Calculated properties

rev-vdW-DF2 on r2SCAN+rVV10 geometries predicts that the reaction Ge-S + H2S → Ge-SH + H-S of one molecule with one Ge-S bond in amorphous GeS2 (lowest found in a search over such bonds) (remark: barely checked against measurements; a learned potential made the glass; probably about 0.2 eV too low, to judge by coupled cluster on molecules; the attacked bond doesn't fully break) has a relative TS energy ΔETS (w.r.t. the gas-phase reactant and guest-free glass) of -0.24 eV.

rev-vdW-DF2 on r2SCAN+rVV10 geometries gives the reaction Si-O + CH3OH → Si-OCH3 + H-O of one molecule with one Si-O bond in organosilicate glass (SiCOH) with one methyl group to each Si (modelled as Si22C22O33H66) (lowest found in a search over such bonds) (remark: barely checked against measurements; the glass is a bond-switching model; probably about 0.2 eV too low, to judge by coupled cluster on molecules) a relative TS energy ΔETS (w.r.t. the gas-phase reactant and guest-free glass) of 0.94 eV.

PBE0-D3(BJ) on r2SCAN+rVV10 geometries gives the reaction Si-O + HBr → Si-Br + H-O of one molecule with one Si-O bond in amorphous SiOₓ with x = 1.75 (modelled as Si40O70) (at one 1.65 Å bond picked for a low transition state, with the attacked Si bonded to 3 O and 1 Si, and the leaving O to 2 Si at an angle of 135° to the bond) (remark: barely checked against measurements; the glass is a bond-switching model; probably about 0.2 eV too low, to judge by coupled cluster on molecules) a relative TS energy ΔETS (w.r.t. the gas-phase reactant and guest-free glass) of 0.28 eV and a ΔE‡ relative to the molecule's lowest minimum beside the bond of 0.46 eV.

r2SCAN+rVV10 predicts that the reaction Ge-O + HBr → Ge-Br + H-O of one molecule with one Ge-O bond in amorphous GeO2 (mean over 3 typical bonds) (remark: barely checked against measurements; a learned potential made the glass; probably about 0.2 eV too low, to judge by coupled cluster on molecules; at some sites the attacked bond doesn't fully break; at some sites a higher saddle may lie on the way) has a relative TS energy ΔETS (w.r.t. the gas-phase reactant and guest-free glass) of 0.55 eV and a ΔE‡ relative to the molecule's lowest minimum beside the bond of 0.88 eV.

rev-vdW-DF2//r2SCAN+rVV10 predicts that the etch step (*NH)2(*O)SiF + HF(g) + NH3(g) → (*NH)2SiF2 + *OH + NH3(g) (HF breaking the Si-O back bond, with NH3 as the proton's relay) on amorphous Si2N2O surface bearing 1.7 NH2 groups, 3.4 OH groups and 3.4 NH groups per square nanometer (Si site with initial bond lengths Si–F 1.59 Å, Si–O 1.64 Å, Si–N 1.69 and 1.71 Å, 1.64 Å bond cleaved, 1.18 nm² cell) (remark: r2SCAN+rVV10 missed its lab check on barriers; its edge-sharing tetrahedra may be unusually reactive; one patch of a glass that a learned potential made; one site of one small amorphous model; the surface is metastable, as it has a lower form) has a barrier height relative to the separated reactants of -0.43 eV and a reverse activation energy relative to the adsorbed products of 0.59 eV.

r2SCAN+rVV10 predicts that the reaction B-C + HBr → B-Br + H-C of one molecule with one B-C bond in a-SiBCN containing 8 at.% H (Si28B24N54C8H10 cell) (attack on B (linked to 2 N, 1 C) with C leaving (linked to 2 B, 2 Si, at 108°/113°/114° to the breaking bond), for one representative linkage of 1.57 Å) (remark: barely checked against measurements; the glass is a bond-switching model; other bonds change too; this glass's gap and easiest reactions may be those of defects; probably about 0.2 eV too low, to judge by coupled cluster on molecules) has a relative TS energy ΔETS (w.r.t. the gas-phase reactant and guest-free glass) of 3.60 eV and a ΔE‡ relative to the molecule's lowest minimum beside the bond of 1.41 eV.

r2SCAN on r2SCAN+rVV10 geometries gives the reaction Si-C + H2S → Si-SH + H-C of one molecule with one Si-C bond in amorphous Si40C44H60 (SiC:H, [H] = 42 at.%) (for cleavage of one typical Si–C bond of length 1.88 Å, Si center bound to 4 C, departing C bound to 2 H and 2 Si, angles at C of 107°, 108° and 111° to the bond) (remark: barely checked against measurements; the glass is a bond-switching model; probably about 0.2 eV too low, to judge by coupled cluster on molecules) a relative TS energy ΔETS (w.r.t. the gas-phase reactant and guest-free glass) of 3.09 eV and a ΔE‡ relative to the molecule's lowest minimum beside the bond of 2.99 eV.

PBE0-D3(BJ) on r2SCAN+rVV10 geometries gives the reaction Si-O + HCl → Si-Cl + H-O of one molecule with one Si-O bond in a-Si4O5N2 (attack on Si bonded to 3 O and 1 N, cleaving one typical 1.62 Å bond to O that bridges 2 Si at 124°) (remark: barely checked against measurements; a learned potential made the glass; probably about 0.2 eV too low, to judge by coupled cluster on molecules; the attacked bond doesn't fully break) a relative TS energy ΔETS (w.r.t. the gas-phase reactant and guest-free glass) of 1.69 eV and a ΔE‡ relative to the molecule's lowest minimum beside the bond of 1.80 eV.

r2SCAN on r2SCAN+rVV10 geometries predicts that the reaction Zr-O + NH3 → Zr-NH2 + H-O of one molecule with one Zr-O bond in a-Zr2Al2O7 (d(Zr–O) = 2.03 Å, site selected for a low-lying TS and product, Zr attacked (7 O neighbours), O leaving (1 Al + 2 Zr, at 104° and 129° to the bond)) (remark: barely checked against measurements; a learned potential made the glass; other bonds change too; probably about 0.2 eV too low, to judge by coupled cluster on molecules; the search is unsure in glasses with a metal; the attacked bond doesn't fully break) has a relative TS energy ΔETS (w.r.t. the gas-phase reactant and guest-free glass) of 1.42 eV.

rev-vdW-DF2 on r2SCAN+rVV10 geometries predicts that the reaction Si-O + HF → Si-F + H-O of one molecule with one Si-O bond in a-Na2Si2O5 (one typical bond, r = 1.64 Å, θ(Si–O–Si) = 130°, nearest neighbors of attacked Si: 4 O, of leaving O: 2 Si) (remark: barely checked against measurements; a learned potential made the glass; other bonds change too; probably about 0.2 eV too low, to judge by coupled cluster on molecules; the search is unsure in glasses with a metal; the highest of 2 saddles) has a relative TS energy ΔETS (w.r.t. the gas-phase reactant and guest-free glass) of 0.84 eV.

rev-vdW-DF2 on r2SCAN+rVV10 geometries predicts that the reaction Si-H + HCl → Si-Cl + H2 of one molecule with one Si-H bond in silicon-rich hydrogenated amorphous silicon nitride (SiN:H) with 13% H (modelled as Si52N56H16) (mean over 3 typical bonds) (remark: barely checked against measurements; the glass is a bond-switching model; probably about 0.2 eV too low, to judge by coupled cluster on molecules; many such bonds gave no path; at some sites a higher saddle may lie on the way) has a relative TS energy ΔETS (w.r.t. the gas-phase reactant and guest-free glass) of 1.33 eV and a ΔE‡ relative to the molecule's lowest minimum beside the bond of 1.33 eV.

rev-vdW-DF2 on r2SCAN+rVV10 geometries predicts that the reaction Ge-Se + H2O → Ge-OH + H-Se of one molecule with one Ge-Se bond in a-GeSe2 (at one 2.4 Å bond picked for a low product, with the attacked Ge bonded to 4 Se, and the leaving Se to 1 Se and 1 Ge at an angle of 108° to the bond) (remark: barely checked against measurements; a learned potential made the glass; probably about 0.2 eV too low, to judge by coupled cluster on molecules; a higher saddle may lie on the way) has a relative TS energy ΔETS (w.r.t. the gas-phase reactant and guest-free glass) of 0.66 eV and a ΔE‡ relative to the molecule's lowest minimum beside the bond of 0.87 eV.

r2SCAN on r2SCAN+rVV10 geometries gives the reaction Si-OH + H2S → Si-SH + H2O of one molecule with one Si-OH bond in a-SiO2 (1 OH per 6 Si, Si36O75H6 supercell) (lowest value found among bonds of this type) (remark: barely checked against measurements; the glass is a bond-switching model; probably about 0.2 eV too low, to judge by coupled cluster on molecules) a relative TS energy ΔETS (w.r.t. the gas-phase reactant and guest-free glass) of 1.57 eV.

PBE0-D3(BJ) on r2SCAN+rVV10 geometries gives the reaction Mg-O + NH3 → Mg-NH2 + H-O of one molecule with one Mg-O bond in a-CaMgSi2O6 (lowest value found among bonds of this type) (remark: barely checked against measurements; a learned potential made the glass; probably about 0.2 eV too low, to judge by coupled cluster on molecules; the search is unsure in glasses with a metal; not counting bonds whose product is barely a minimum) a relative TS energy ΔETS (w.r.t. the gas-phase reactant and guest-free glass) of 0.79 eV.

HSE06-D3(BJ)//r2SCAN+rVV10 predicts that the etch step (*N)2SiF2 + Cl(g) → (*N)SiClF2 + *N• (Cl• breaking the Si-N back bond, from the Si side; once the site has reacted with 1 HF) on amorphous Si3N4 with 4.3 F and 4.3 NH per nm² (at a site where one Si atom starts bonded to F at 1.58, F at 1.58, N at 1.73, N at 1.74 Å, 1.16 nm² cell) (remark: this method missed its lab check on barriers; a barrierless path may exist; a higher saddle may lie on the way; a lower path may exist; any barrier to the etchant's arrival is left out; its edge-sharing tetrahedra may be unusually reactive; one patch of a glass that a learned potential made; one site of one small amorphous model; semilocal DFT tends to lower or remove radicals' barriers; the saddle covers only a later part of the step; the surface is metastable, as it has a lower form; without the halogen atom's spin-orbit coupling) has a TS energy relative to separated reactants of 0.10 eV.

HSE06-D3(BJ)//r2SCAN+rVV10 gives the etch step (*O)2SiF2 + HCl(g) → (*O)SiClF2 + *OH (HCl breaking the Si-O back bond; once the site has reacted with 1 HF) on α-cristobalite SiO2(101) surface with 4.9 NH2 groups per nm² (A_cell = 1.63 nm²) (remark: r2SCAN+rVV10 missed its lab check on barriers; the surface is metastable, as it has a lower form) a barrier height relative to the separated reactants of 0.99 eV and a reverse barrier height (from an intermediate state) of 0.65 eV.

HSE06-D3(BJ)//r2SCAN+rVV10 with a CCSD(T) cluster correction gives the etch step (*Si)3Si• + PF5(g) → (*Si)3SiF + PF4(g) (the dangling bond taking F from PF5) on F-terminated Si(111) with one F per top-layer Si atom (1.15 nm² slab cell) (remark: this method missed its lab check on barriers; a structure isn't fully relaxed; semilocal DFT tends to lower or remove radicals' barriers) a TS energy relative to separated reactants of 1.08 eV.

r2SCAN+rVV10 gives the reaction P=O + H2 → P(H)-OH of one molecule with one P=O bond in PSG with a 1:8 P:Si atomic ratio (modeled as Si32P4O74) (single site picked for low TS energy, d(P=O) = 1.46 Å, attacked P coordination 4 O, double-bond O coordination 1 P) (remark: barely checked against measurements; the glass is a bond-switching model; other bonds change too; probably about 0.2 eV too low, to judge by coupled cluster on molecules; the highest of 2 saddles) a relative TS energy ΔETS (w.r.t. the gas-phase reactant and guest-free glass) of 1.62 eV and a ΔE‡ relative to the molecule's lowest minimum beside the bond of 1.66 eV.

r2SCAN+rVV10 predicts that the reaction B-O + H2 → B-H + H-O of one molecule with one B-O bond in BSG dielectric containing four boron atoms per 15 silicon atoms (represented by Si30B8O72) (3 typical bonds, averaged) (remark: barely checked against measurements; the glass is a bond-switching model; probably about 0.2 eV too low, to judge by coupled cluster on molecules; at some sites the attacked bond doesn't fully break) has a relative TS energy ΔETS (w.r.t. the gas-phase reactant and guest-free glass) of 2.05 eV and a ΔE‡ relative to the molecule's lowest minimum beside the bond of 1.94 eV.

rev-vdW-DF2 on r2SCAN+rVV10 geometries gives the reaction Si-O + HBr → Si-Br + H-O of one molecule with one Si-O bond in a-MgSiO3 (at one 1.64 Å bond between the attacked Si (bonded to 4 O) and the leaving O (bonded to 1 Si and 2 Mg, at 116° and 134° to the bond), selected for its low transition state) (remark: barely checked against measurements; a learned potential made the glass; other bonds change too; probably about 0.2 eV too low, to judge by coupled cluster on molecules; the search is unsure in glasses with a metal; the highest of 2 saddles; a higher saddle may lie on the way) a relative TS energy ΔETS (w.r.t. the gas-phase reactant and guest-free glass) of 1.21 eV.

r2SCAN on r2SCAN+rVV10 geometries gives the reaction Ge-Se + H2 → Ge-H + H-Se of one molecule with one Ge-Se bond in a-GeSe (3 typical bonds, averaged) (remark: barely checked against measurements; a learned potential made the glass; probably about 0.2 eV too low, to judge by coupled cluster on molecules; many such bonds gave no path; at some sites the attacked bond doesn't fully break; at some sites it includes a lasting rearrangement of the glass) a relative TS energy ΔETS (w.r.t. the gas-phase reactant and guest-free glass) of 1.96 eV.

rev-vdW-DF2 on r2SCAN+rVV10 geometries predicts that the reaction La-O + H2 → La-H + H-O of one molecule with one La-O bond in amorphous LaAlO3 (lowest found in a search over such bonds) (remark: barely checked against measurements; a learned potential made the glass; probably about 0.2 eV too low, to judge by coupled cluster on molecules; the search is unsure in glasses with a metal; the attacked bond doesn't fully break) has a relative TS energy ΔETS (w.r.t. the gas-phase reactant and guest-free glass) of 0.36 eV.

r2SCAN+rVV10 predicts that the reaction Al-N + H2 → Al-H + H-N of one molecule with one Al-N bond in a-Al3O3N (3 typical bonds, averaged) (remark: barely checked against measurements; a learned potential made the glass; probably about 0.2 eV too low, to judge by coupled cluster on molecules; the search is unsure in glasses with a metal; at some sites the attacked bond doesn't fully break) has a relative TS energy ΔETS (w.r.t. the gas-phase reactant and guest-free glass) of 2.72 eV.

r2SCAN+rVV10 gives the reaction Ta-O + HCl → Ta-Cl + H-O of one molecule with one Ta-O bond in a-Ta2O5 (single reaction site picked for a low TS: breaking bond 1.89 Å, first shell of attacked Ta 5 O, first shell of leaving O 2 Ta, angle at leaving atom 160°) (remark: barely checked against measurements; a learned potential made the glass; probably about 0.2 eV too low, to judge by coupled cluster on molecules; the search is unsure in glasses with a metal; the attacked bond doesn't fully break; a higher saddle may lie on the way) a relative TS energy ΔETS (w.r.t. the gas-phase reactant and guest-free glass) of 0.29 eV and a ΔE‡ relative to the molecule's lowest minimum beside the bond of 0.24 eV.